amorphous mixed oxide of indium, gallium and zinc in the atomic proportions 2:1:2, O atom (bonded to 3 In and 1 Zn; 2.59 Å from the defect) at an O vacancy holding two H (charge 0; as two H on metals; the missing O was bonded to 3 In and 1 Ga; nearest metals Ga at 1.9 Å, In at 2.3 Å, In at 2.6 Å, In at 2.6 Å and Ga at 3.3 Å) | HSE06 on r²SCAN geometries (remark: such values missed their lab check; a learned potential made the glass) | electric quadrupole coupling constant C_Q of the O-17 nucleus -1.86 MHz